First-principles data

orthorhombic niobyl phosphate (Pna2_1)
functional: r2SCAN meta-GGA
highest polar longitudinal optical phonon frequency: 1234 cm^-1